DFT results

Within r²SCAN, an O atom (bonded to 2 In and 2 Zn at 1.95 to 2.21 Å) in amorphous InGaZnO4 of low density (5.53 g/cm³) (defect-free, quenched sample 6) (remark: such values missed their lab check; a learned potential made the glass) is found to have a C_Q (e²qQ/h) of ¹⁷O of 1.72 MHz and an asymmetry parameter η of the electric field gradient tensor of 0.63.